Computed values

Q: What does r2SCAN+D4 give for a (0001) slab of lutetium sesquisulfide (Lu₂S₃) (R-3c) (thickness t = 9.0 Å) (remark: doubtful: it includes the strain energy of another functional's geometry)?
A: The surface energy σ is 0.39 J/m^2.

Task: estimate the HSE result for LaMn2Ir2As12 (C2/m).
Answer: largest single-site spin moment (m_max) 1.486 μ_B

Task: estimate the PBE+D3 result for a (110) slab of lithium calcium nitride (Li₄CaN₂) (I4₁/amd) (thickness t = 4.0 Å) (remark: doubtful: it includes the strain energy of another functional's geometry).
Answer: surface energy σ 1.85 J/m^2

Task: estimate the r2SCAN+D3(BJ)-ATM result for a (010) slab of lanthanum orthotantalate (LaTaO₄) (P2/c) (thickness t = 17.0 Å).
Answer: CBM depth below vacuum 2.64 eV

Q: What does MACE-MPA-0 (machine-learned potential) give for ordered TaAs₀.₅P₀.₅ (Imm2)?
A: The V/N is 16.5 Å³/atom.

Q: What does PBE+D3(BJ) give for Nb₂Sn₂S₅ClSe₂ (Cm) (dopants close together) (remark: doubtful)?
A: The E(pair) − E(isolated defects) is -0.246 eV.

Q: What does GGA-PBEsol give for a (11-20) slab of Si₂CGe (R3m) (thickness t = 6.7 Å) (remark: doubtful)?
A: The DOS within ~0.2 eV of EF is 0.331 states/eV per atom.

Task: estimate the rev-vdW-DF2 result for manganese iron selenide (MnFeSe₂) (P-4m2).
Answer: DOS within ~0.2 eV of EF 0.857 states/eV per atom, ⟨vF⟩ 2.411 10⁵ m/s, spin polarization near the Fermi level 7.06 % and largest single-site spin moment (m_max) 1.689 μ_B

Task: estimate the BLYP result for a neutral Cu interstitial in Ga2AlPAs2 (P3m1) (24-atom cell, from the pure elements) (remark: doubtful: it includes the strain energy of another functional's geometry).
Answer: formation enthalpy 2.81 eV

Task: estimate the HSE result for a (100) slab of lithium tetraselenophosphate (Li₃PSe₄) (I-42m) (thickness t = 8.9 Å).
Answer: CBM depth below vacuum 3.92 eV

Task: estimate the GGA-PBEsol result for a (010) slab of Li₂Ga intermetallic (Cmcm) (thickness t = 9.4 Å) (remark: doubtful).
Answer: DOS within ~0.2 eV of EF 0.443 states/eV per atom

Task: estimate the PBE+D3(BJ) result for a (101) slab of copper monoxide (CuO) (P4₂/mmc) (thickness t = 5.1 Å) (remark: doubtful: it includes the strain energy of another functional's geometry).
Answer: surface energy σ 0.86 J/m^2

Q: What does LDA give for Zn₆Te₄SSe (P-4m2)?
A: The ΔEf is -0.52 eV atom⁻¹.

Q: What does GGA-PBEsol give for Al3P2As (Imm2)?
A: The lattice parameter along the a axis is 3.917 Å, the b lattice parameter is 11.75 Å and the lattice parameter c is 5.539 Å.

Task: estimate the r²SCAN result for a Cu substitutional on Ni (next to 7 Fe and 5 Ni) in NiFe intermetallic (Fmmm) (25% Cu doping).
Answer: DOS within ~0.4 eV of EF 0.657 states/eV per atom, spin polarization near the Fermi level -57.93 %, cell spin magnetic moment 13.06 μ_B and largest single-site spin moment (m_max) 2.940 μ_B

Task: estimate the LDA result for a (001) slab of Co2Si-type dinickel germanide (thickness t = 7.3 Å).
Answer: calculated bandgap energy 0.00 eV

Q: What does r²SCAN give for BaPtSi3 (I4mm)?
A: The DOS within ~0.2 eV of EF is 0.328 states/eV per atom.

Q: What does GGA-PBEsol give for a N substitutional on O (site 2 of 8) in ordered Hf₀.₂₅Ti₀.₇₅O₂ (Cm) (6.25% N doping)?
A: The calculated widest gap in the density of states around EF is 0.851 eV and the calculated occupied-unoccupied gap is 0.385 eV.

Q: What does GGA-PBEsol give for a (11-20) slab of indium gallium aluminum phosphide (InGaAlP₃) (P3m1) (thickness t = 4.0 Å)?
A: The CBM depth below vacuum is 3.77 eV.

Task: estimate the WC result for MnNiTe2 (P-3m1).
Answer: total magnetic moment per atom 0.83 μB/atom

Task: estimate the GGA-PBE result for CdHgSSe (P3m1) (remark: doubtful: it includes the strain energy of another functional's geometry).
Answer: ΔEf -0.35 eV atom⁻¹

Q: What does RPBE give for a neutral Ni-site vacancy in B20 nickel monosilicide (supercell of 32 atoms, under silicon-rich conditions) (remark: doubtful: it includes the strain energy of another functional's geometry)?
A: The formation enthalpy is 0.29 eV.

Q: What does GGA-PBEsol give for a (100) slab of titanium vanadium oxide (TiVO₄) (I-4m2) (thickness t = 3.7 Å)?
A: The DOS within ~0.2 eV of EF is 0.555 states/eV per atom, the spin polarization near the Fermi level is 68.74 % and the largest single-site spin moment (m_max) is 0.497 μ_B.

Task: estimate the GGA-PBEsol result for a (11-20) slab of copper gallium aluminum oxide (Cu₂GaAlO₄) (P-3m1) (thickness t = 5.8 Å).
Answer: surface energy σ 1.16 J/m^2